At the r2SCAN with HSE06 band edges level, a Li interstitial in R-Nb2O5 (at the allowed chemical potentials that minimize its formation energy) shows a defect formation energy E^f for a mid-gap Fermi level of -0.69 eV.

At the r2SCAN with HSE06 band edges level, Ca on Mg's site in CaMg2As2 (P-3m1) (in the growth that favours it most) shows a defect formation energy E^f for a mid-gap Fermi level of 0.48 eV.

At the r2SCAN+rVV10 with HSE06 band edges level, a Sn substitutional on Bi in monoclinic rubidium actinium bismuth sulfide Rb3Ac2BiS6 (C2/m, #12) (at the allowed chemical potentials that minimize its formation energy) shows a defect formation energy E^f for a mid-gap Fermi level of 0.51 eV.

According to r2SCAN with HSE06 band edges, a native Rb interstitial in monoclinic rubidium indium sulfide RbIn5S8 (C2/m, #12) (at the allowed chemical potentials that minimize its formation energy) has a defect formation energy E^f for a mid-gap Fermi level of 1.97 eV.